Q: What does r2SCAN+rVV10 give for Pt<sub>3</sub>Rh<sub>6</sub>Se<sub>16</sub>(0 0 1) surface [P2/m, monoclinic] (alternative slab cut)?
A: The surface energy σ is 0.4 J m⁻².

Q: What does r²SCAN give for the (0 0 1) surface of strontium monogermanide (SrGe) [P2<sub>1</sub>2<sub>1</sub>2<sub>1</sub>, orthorhombic]?
A: The surface energy σ is 0.7 J m⁻².

Task: estimate the r2SCAN+rVV10 result for chalcopyrite zinc germanium phosphide(2 1 1) surface.
Answer: surface energy σ 1.1 J m⁻²

Task: estimate the r²SCAN result for the (101) surface of NiTlBi2 [Pnma] (no spin).
Answer: surface energy σ 0.2 J m⁻²

Q: What does r²SCAN give for NbVN<sub>3</sub>(0 1 1) surface [Cmcm, orthorhombic]?
A: The surface energy σ is 1.4 J m⁻².

Q: What does r2SCAN+rVV10 give for ordered ZnSn<sub>0.5</sub>Ge<sub>0.5</sub>N<sub>2</sub>(2 3 0) surface [Pc, monoclinic] (remark: may be polar)?
A: The surface energy σ is 2.0 J m⁻².

Q: What does r²SCAN give for FeCo<sub>6</sub>Ge<sub>3</sub>(0 0 1) surface [P2<sub>1</sub>/m, monoclinic]?
A: The surface energy σ is 1.3 J m⁻².

Q: What does r²SCAN give for NbCu<sub>2</sub>Au<sub>15</sub>In<sub>2</sub>(2 1 -1) surface [C2/m, monoclinic]?
A: The surface energy σ is 0.9 J m⁻².

Task: estimate the r²SCAN result for Ca<sub>2</sub>TaN<sub>3</sub>(0 0 1) surface [C2/c, monoclinic].
Answer: surface energy σ 1.2 J m⁻²

Task: estimate the RPBE result for the (113) surface of ThPd5Cd2 [P4/mmm].
Answer: surface energy σ 1.0 J m⁻²

Task: estimate the r²SCAN result for the (100) surface of PaIrSn [F-43m] (remark: may be polar).
Answer: surface energy σ 1.5 J m⁻²

Task: estimate the r²SCAN result for the (110) surface of Mg3ZnS4 [Pmn21].
Answer: surface energy σ 0.6 J m⁻²

Q: What does r²SCAN give for the (100) surface of rock-salt TaC [Fm-3m]?
A: The surface energy σ is 1.7 J m⁻².
In the lab, TaC (phase not stated) shows a mean surface energy of 1.29 J/m² (1373 K).

Task: estimate the r²SCAN result for CaTe<sub>2</sub>O<sub>5</sub>(1 0 0) surface [P4<sub>2</sub>/nbc, tetragonal].
Answer: surface energy σ 0.6 J m⁻²

Task: estimate the r²SCAN result for MgCuGa<sub>2</sub>(1 1 0) surface [P4/mmm, tetragonal].
Answer: surface energy σ 0.7 J m⁻²

Task: estimate the r2SCAN+U result for the (111) surface of RhTiVO6 [P42nm] (remark: may be polar).
Answer: surface energy σ 1.4 J m⁻²

Task: estimate the r2SCAN+rVV10 result for SiHSeF(1 0 1) surface [Pm, monoclinic].
Answer: surface energy σ 0.1 J m⁻²

Q: What does r2SCAN+rVV10 give for Cu<sub>3</sub>Be<sub>2</sub>Ga<sub>3</sub>Te<sub>8</sub>(1 0 2) surface [P-4, tetragonal]?
A: The surface energy σ is 0.6 J m⁻².

Q: What does r2SCAN+rVV10 give for GdCuHg<sub>6</sub>Zn<sub>8</sub>Se<sub>8</sub>S<sub>8</sub>(1 1 -2) surface [Cm, monoclinic]?
A: The surface energy σ is 0.6 J m⁻².

Q: What does r2SCAN+rVV10 give for CsW<sub>2</sub>ReTe<sub>3</sub>(1 0 0) surface [P2<sub>1</sub>/m, monoclinic]?
A: The surface energy σ is 0.3 J m⁻².

Task: estimate the r²SCAN result for HfTa<sub>3</sub>Ni<sub>2</sub>(1 0 1) surface [Fmm2, orthorhombic] (non-spin-polarized).
Answer: surface energy σ 2.7 J m⁻²

Task: estimate the r2SCAN+rVV10 result for ordered Hg<sub>0.25</sub>Cd<sub>0.75</sub>Te(1 0 0) surface [Amm2, orthorhombic] (remark: perhaps lowered by a distortion).
Answer: surface energy σ 0.3 J m⁻²

Q: What does r²SCAN give for the (031) surface of PdAu2 [Immm]?
A: The surface energy σ is 1.1 J m⁻².

Q: What does r²SCAN give for HfBi(0 0 1) surface [P4/nmm, tetragonal]?
A: The surface energy σ is 0.0 J m⁻².

Q: What does r²SCAN give for monoclinic silver(I,III) oxide(1 0 -1) surface?
A: The surface energy σ is 1.0 J m⁻².

Q: What does r2SCAN+U+rVV10 give for the (100) surface of CuMg2O3 [P21/c]?
A: The surface energy σ is 1.3 J m⁻².

Q: What does r²SCAN give for BeAl<sub>2</sub>C<sub>2</sub>(1 1 2) surface [I-42d, tetragonal] (remark: may be polar)?
A: The surface energy σ is 2.4 J m⁻².

Q: What does r2SCAN+rVV10 give for LiAuIn<sub>2</sub>(3 1 1) surface [Fm-3m, cubic]?
A: The surface energy σ is 0.5 J m⁻².

Q: What does r²SCAN give for C15 ZrW<sub>2</sub>(1 0 0) surface?
A: The surface energy σ is 3.3 J m⁻².

Q: What does r²SCAN give for TlCu<sub>4</sub>S<sub>3</sub>(1 0 2) surface [P4/mmm, tetragonal]?
A: The surface energy σ is 0.3 J m⁻².

Task: estimate the r²SCAN result for TiMoAl<sub>2</sub>(1 0 1) surface [I4/mmm, tetragonal].
Answer: surface energy σ 2.1 J m⁻²

Task: estimate the r2SCAN+rVV10 result for AgIn<sub>3</sub>Sb<sub>2</sub>Te<sub>2</sub>(0 0 1) surface [P-4m2, tetragonal].
Answer: surface energy σ 0.3 J m⁻²